Computed values

| Formula | Case | Theory | Remark | Result |
|---|---|---|---|---|
| hydroxylated wurtzite ZnO(0001) surface with 5.6 OH per nm² in bridge sites | Cl atom (in Cl2Ga; bonded to Ga, and to Zn of the surface) of the adsorbed product of the step O-H* + GaCl3 → O-GaCl2* + HCl, coverage 0.92 per nm² | PBEsol ΔSCF on r2SCAN+rVV10 geometries | its lab check passed, but had no case like this; the slab has an unscreened polarization field; the slab's own field lowers the top's lines by roughly 0.2 eV against the substrate's; the product may have lower forms | E_B(Cl 2p3/2) (adsorbate-free surface E_vac = 0, calibrated to one experimental line) 202.48 eV |
| uncovered (100) face of copper | Cl atom (bonded to B, and to 2 Cu of the surface) of intact adsorbed BCl3, coverage 0.99 per nm² | r2SCAN ΔSCF on r2SCAN+rVV10 geometries | its lab check passed, but had no case like this | E_B(Cl 2p3/2) (E_F = 0, calibrated to one experimental line) 199.48 eV |
| clean m-HfO2(001) | Cl atom (bonded to Zr) of intact adsorbed ZrCl4, coverage 0.95 per nm² | PBEsol ΔSCF on r2SCAN+rVV10 geometries | its lab check passed, but had no case like this; the surface is metastable, as it has a lower form; partly dissociated, with a bond stretched by over 18%; a bond of the surface opens | E_B(Cl 2p3/2) (adsorbate-free surface E_vac = 0, calibrated to one experimental line) 203.76 eV |
| bare CoSi2(111), ending in a Si-Co-Si trilayer | Cl atom (in Cl3Nb; bonded to Nb, and to Si of the surface; one of 2 alike) of reacted NbCl5 (split into Cl3Nb (on Co and Si) and 2 × Cl (on Si)), coverage 0.91 per nm² | RPBE ΔSCF on r2SCAN+rVV10 geometries | its lab check passed, but had no case like this; other products may be lower | E_B(Cl 2p3/2) (E_F = 0, calibrated to one experimental line) 198.52 eV |
| bare Al(111) | Cl atom (bonded to Si, and to Al of the surface; one of 2 alike) of intact adsorbed SiHCl3, coverage 0.91 per nm² | RPBE ΔSCF on r2SCAN+rVV10 geometries | its lab check passed, but had no case like this; partly dissociated, with a bond stretched by over 18%; at best metastable, as a reacted form is lower | E_B(Cl 2p3/2) (E_F = 0, calibrated to one experimental line) 198.74 eV |
| bixbyite In2O3 exposing an adsorbate-free (111) plane | Cl atom (in BCl2; bonded to B; one of 2 alike) of reacted BCl3 (split into BCl2 (on O) and Cl (on In)), coverage 0.56 per nm² | PBEsol ΔSCF on r2SCAN+rVV10 geometries | its lab check passed, but had no case like this; other products may be lower | E_B(Cl 2p3/2) (adsorbate-free surface E_vac = 0, calibrated to one experimental line) 204.93 eV |
| bare Cu2O(111) | Cl atom (bonded to Cu of the surface) of reacted Si(nPr)Cl3 (split into C3H7Cl2Si (on Cu and O) and Cl (on Cu)), coverage 0.81 per nm² | HSE06 ΔSCF on r2SCAN+rVV10 geometries | its lab check passed, but had no case like this; another termination may be more stable; the surface is metastable, as it has a lower form; includes a rearrangement of the slab; other products may be lower | E_B(Cl 2p3/2) (adsorbate-free surface E_vac = 0, calibrated to one experimental line) 203.08 eV |
| bare TiN(100) surface | Cl atom (bonded to Ge, and to Ti of the surface; one of 4 alike) of intact adsorbed GeCl4, coverage 0.86 per nm² | RPBE ΔSCF on r2SCAN+rVV10 geometries | its lab check passed, but had no case like this; partly dissociated, with a bond stretched by over 18% | E_B(Cl 2p3/2) (E_F = 0, calibrated to one experimental line) 198.82 eV |
| AlN(0001) with 75% OH and 25% H2O on the top-layer Al sites | Cl atom (bonded to Si; accepting 2 H bonds from O; one of 2 alike) of intact adsorbed SiCl4, coverage 1.00 per nm² | r2SCAN ΔSCF on r2SCAN+rVV10 geometries | its lab check passed, but had no case like this; the slab has an unscreened polarization field; the surface is metastable, as it has a lower form; partly dissociated, with a bond stretched by over 18%; the slab's own field lowers the top's lines by roughly 0.55 eV against the substrate's; a bond of the surface opens | E_B(Cl 2p3/2) (adsorbate-free surface E_vac = 0, calibrated to one experimental line) 203.32 eV |
| bare (10-10) β-Si3N4 | Cl atom (bonded to Si of the surface) of reacted BCl3 (split into BCl2 (on N) and Cl (on Si)), coverage 0.76 per nm² | HSE06 ΔSCF on r2SCAN+rVV10 geometries | its lab check passed, but had no case like this; other products may be lower | E_B(Cl 2p3/2) (adsorbate-free surface E_vac = 0, calibrated to one experimental line) 205.29 eV |